DFT results

Q: What does r²SCAN with HSE06 band edges give for the Cd self-interstitial in CdZnS2 (cadmium zinc sulfide) in Pmc21, #26 (at the defect's most favorable μ limit) (remark: further charges may be stable)?
A: The energy of formation for net charge +2 with the electron chemical potential at the VBM is -1.04 eV, the energy of formation for net charge +1 with the electron chemical potential at the VBM is 0.87 eV and the energy of formation for net charge 0 with the electron chemical potential at the VBM is 2.93 eV.